Simulation summary

crystal, system, method, remark, ground-state q_Bader(O) [e], "net Bader charge of the core-ionized oxygen atom, core-hole charge included [e]", "number of electrons gained by the adsorbate on core-hole formation from Bader analysis, which overestimates the charge transfer", spread of initial-state O 1s binding-energy shifts over like sites (maximum minus minimum) [eV]
F/a-HfO2 at 6.7 F atoms nm⁻², "O atom (bonded to C; one of 5 alike) of intact adsorbed Mo(CO)6, surface coverage 0.84 nm⁻²", r2SCAN on r2SCAN+rVV10 geometries, "one small patch, and a learned potential made the glass; the surface is metastable, as it has a lower form", -1.13, -0.67, 0.06, 0.30